crystal & space group & case & theory & d$_{min}$(N–X) in bulk, X = any neighboring atom, charge state 0 [Å] & Lowdin charge of N, bulk defect in charge state 0 [e] & Hirshfeld magnetic moment of N in the bulk in charge state 0 [μ_B] & relaxation volume in the bulk, charge state 0 [Å3] \\
\hline
SiC & P63mc & interstitial N at the C core of the basal 30° Shockley partial, 4H polytype, Burgers vector 1/3⟨1-100⟩, line along ⟨11-20⟩, glide plane (0001), core structure: glide set, with its core atoms paired along the line, one defect per 12.3 Å of line & DFT-r2SCAN & 1.38 & -0.73 & 0.10 & 11.5 \\